compound  theory  remark  activation energy for migration of the Al–vacancy pair on Ru sites [eV]
Al diffusion in bulk hcp Ru  PBEsol  the same calculation in r2SCAN missed its lab check  2.23